formula, symmetry, system, theory, remark, result
C₂H₆N₁₀O₂, P-1, -, HSE06+D3(BJ), -, lowest optical phonon at the zone centre (negative if imaginary) 59.69 cm⁻¹
In₅N₃As₂, R3m, -, MACE-MPA-0 (machine-learned potential), -, lowest optical phonon at the zone centre (negative if imaginary) 28.81 cm⁻¹
C₅H₅NO₃, Pnma, -, SevenNet-0+D3(BJ) (machine-learned potential), -, lowest optical phonon at the zone centre (negative if imaginary) -103.0 cm⁻¹
InRuF₆, R-3m, -, PBEsol, not the ground state, lowest optical phonon at the zone centre (negative if imaginary) -31.81 cm⁻¹
WFe₅Si₄, P4/mmm, -, HSE06, -, lowest optical phonon at the zone centre (negative if imaginary) 81.05 cm⁻¹
Ta₅Ti₂, I4/mmm, -, EAM (force field), -, lowest optical phonon at the zone centre (negative if imaginary) 62.31 cm⁻¹
MgCu4P2, P42/mnm, -, MACE-MPA-0 (machine-learned potential), -, lowest optical phonon at the zone centre (negative if imaginary) 53.76 cm⁻¹
C₇H₆BrN₃O₄S₂, P1, -, rVV10, doubtful: the cell isn't fully relaxed, lowest optical phonon at the zone centre (negative if imaginary) 51.67 cm⁻¹
PbNi₇, Fm-3m, -, PET-OMat-S (machine-learned potential), -, lowest optical phonon at the zone centre (negative if imaginary) 81.23 cm⁻¹
MnW₅, Cmmm, -, SevenNet-l3i5 (machine-learned potential), -, lowest optical phonon at the zone centre (negative if imaginary) 70.90 cm⁻¹
Sn₂MgSrSe₄, Cmmm, -, PBEsol, -, lowest optical phonon at the zone centre (negative if imaginary) 50.98 cm⁻¹; reflectance at 589 nm 50.91 %; refractive index at 589 nm 3.440; extinction coefficient at 589 nm 2.884; refractive index at 193 nm 1.512; extinction coefficient at 193 nm 2.023
SrB6, Pm-3m, -2.25% uniaxial strain along [110], PET-OMat-S (machine-learned potential), -, lowest optical phonon at the zone centre (negative if imaginary) 143.5 cm⁻¹
CuSr₂LiO₄, P4/mmm, -, MACE-MPA-0 (machine-learned potential), -, lowest optical phonon at the zone centre (negative if imaginary) 107.2 cm⁻¹
CoMoW₂, R-3m, -, PBEsol, -, lowest optical phonon at the zone centre (negative if imaginary) -36.33 cm⁻¹
Ti3Pt2NiGe3, P3m1, -, PBEsol, -, lowest optical phonon at the zone centre (negative if imaginary) 74.40 cm⁻¹
Y2CoPt3Si4, P-4m2, -, PBEsol, -, lowest optical phonon at the zone centre (negative if imaginary) 74.94 cm⁻¹
C₁₄H₂₄N₂NiO₁₅P₄, C2/c, at 0.5 GPa, rVV10, -, lowest optical phonon at the zone centre (negative if imaginary) 46.05 cm⁻¹
Zr3Pt2NiSi3, Imm2, -, PET-OMat-S (machine-learned potential), -, lowest optical phonon at the zone centre (negative if imaginary) 95.30 cm⁻¹
Al₂WNb₃B₂, P3m1, -, PET-OMat-S (machine-learned potential), -, lowest optical phonon at the zone centre (negative if imaginary) 74.29 cm⁻¹
Y₈C₂BiP₃, Amm2, -, PET-OMat-S (machine-learned potential), -, lowest optical phonon at the zone centre (negative if imaginary) -74.65 cm⁻¹
CrTi₂HfC₄, C2/m, -, MACE-MPA-0 (machine-learned potential), -, lowest optical phonon at the zone centre (negative if imaginary) 119.4 cm⁻¹
C₁₀H₁₀Cl₂HgN₆O₂, P-1, -, r2SCAN+D3(BJ), -, lowest optical phonon at the zone centre (negative if imaginary) 19.65 cm⁻¹
CO₂, Pnma, at 3 GPa, r2SCAN+D3(BJ), -, lowest optical phonon at the zone centre (negative if imaginary) 61.62 cm⁻¹
Tl₅Ag, I4/mcm, -, PET-OMat-S (machine-learned potential), -, lowest optical phonon at the zone centre (negative if imaginary) 18.50 cm⁻¹